CaMg4Sc (F-43m) by MACE-MPA-0 (machine-learned potential) (remark: without LO-TO splitting) => highest phonon wavenumber at q = 0 (without LO–TO splitting) 304 cm⁻¹
AsBiSTe2, free-standing 2D crystal by DFT-PBE (remark: doubtful) => CBM depth below vacuum 4.3 eV
Bi2Te2Se (R3m), +1.6% uniaxial strain along [1-100] by rev-vdW-DF2 => electron band mass 0.10 m_0
Ga4TeSe2S (P3m1) by DFT (LDA) => electron band mass 0.11 m_0